First-principles data

Q: What does HSE06 on r2SCAN geometries give for an O atom (neighbours Ga at 1.84 Å (which has 3 O), Zn at 2.07 Å (4 O), Zn at 2.12 Å (4 O), In at 2.18 Å (6 O); 2.47 Å from the defect) at an O vacancy (charge +1; the missing O was bonded to 2 In, 1 Ga and 1 Zn; nearest metals Ga at 1.7 Å, Zn at 2.0 Å, In at 2.5 Å, In at 2.9 Å and Ga at 3.2 Å) in amorphous InGaZnO4 of low density (5.53 g/cm³) (remark: a learned potential made the glass; this form is never the stable one in HSE06)?
A: The net s spin on the atom (in its PAW sphere) is 0.005 electrons and the net p spin on the atom (in its PAW sphere) is 0.052 electrons.